{"compound": "Ba2AuP", "space_group": "R-3m", "system": "(11-20) surface, 13.9 Å film", "method": "PBEsol", "ionization energy [eV]": 3.26}
{"compound": "rhombohedral Mg3ZrCu4(10-10) surface", "space_group": "R-3m, no. 166", "system": "slab thickness = 3.8 Å", "method": "r2SCAN", "DOS near E_F (about ±0.2 eV) [states/eV per atom]": 0.670}
{"compound": "Hf2Nb2SeS3Te4", "space_group": "P1", "method": "r2SCAN+D3(BJ)", "mass density [g/cc]": 6.733, "average nearest-neighbor distance [angstrom]": 2.607, "unit cell dimension a [angstrom]": 7.312, "lattice parameter b [angstrom]": 7.319, "lattice parameter c [angstrom]": 7.329, "avg. distance from Se to its 3 NNs [angstrom]": 2.618}
{"compound": "tetragonal La5PSe4", "space_group": "I4/mmm, no. 139", "system": "neutral phosphorus self-interstitial, 30-atom simulation cell", "method": "PBEsol", "DOS near E_F (about ±0.4 eV) [states/eV per atom]": 0.414}
{"compound": "rhombohedral RuAgBi2O6", "space_group": "R3, no. 146", "system": "neutral oxygen vacancy defect (site 1 of 2), 30-atom supercell, referenced to the pure elements", "method": "HSE06", "remark": "doubtful: it includes the strain energy of another functional's geometry", "E_f [eV]": 2.25}
{"compound": "tetragonal NaAgC2", "space_group": "P4/mmm, no. 123", "method": "LDA", "cell volume per atom [Å³/atom]": 17.0}
{"compound": "tetragonal K2Li2SSe", "space_group": "P4mm, no. 99", "system": "substitutional nitrogen impurity at the sulfur site, sublattice concentration 1/4", "method": "HSE06", "substitution energy E_sub [eV]": 5.35}
{"compound": "Ge2Si3C5", "space_group": "Imm2", "system": "neutral C-on-Ge antisite (next to 2 C), 50-atom cell", "method": "GFN1-xTB (tight binding)", "DOS near E_F (about ±0.4 eV) [states/eV per atom]": 0.081}
{"compound": "monoclinic ZrCu7Al5", "space_group": "C2, no. 5", "system": "neutral aluminum vacancy defect (next to 6 Al, 7 Cu and 1 Zr), 26-atom supercell, referenced to the pure elements", "method": "r2SCAN", "E_f [eV]": 2.28}
{"compound": "AgGa2AsSe2", "space_group": "I-4m2", "system": "(100) surface, 6.0 Å film", "method": "WC", "remark": "doubtful", "electron work function [eV]": 4.65}
{"compound": "orthorhombic Cs2Na4CuAgO4", "space_group": "Cmmm, no. 65", "method": "r2SCAN", "formation enthalpy [eV atom⁻¹]": -1.17}
{"compound": "FeNi5B6", "space_group": "Amm2", "system": "Al substituting for B (site 1 of 4), 1 in 18", "method": "r2SCAN", "DOS near E_F (about ±0.4 eV) [states/eV per atom]": 0.303, "spin polarization near the Fermi level [%]": -3.69, "total spin magnetic moment of the cell [μB]": 4.731, "maximum local spin moment [μB]": 1.627}
{"compound": "monoclinic MgAgF4", "space_group": "P21/c, no. 14", "system": "neutral fluorine vacancy defect (3-fold site), 24-atom simulation cell", "method": "r2SCAN", "mean radial displacement of the defect's first coordination shell (positive outward) [angstrom]": -0.042, "largest displacement of a host atom [angstrom]": 0.659}
{"compound": "YScN2", "space_group": "Pmmm", "method": "r2SCAN", "unit cell dimension a [angstrom]": 3.317, "lattice parameter b [angstrom]": 4.733, "lattice parameter c [angstrom]": 10.00}
{"compound": "TiFe2In", "space_group": "P4/mmm", "system": "(110) surface, 4.2 Å film", "method": "BEEF-vdW", "remark": "doubtful", "electron work function [eV]": 4.41}
{"compound": "orthorhombic potassium peroxide (KO)", "space_group": "Cmce, no. 64", "method": "SCAN+rVV10", "calculated direct band gap [eV]": 2.781}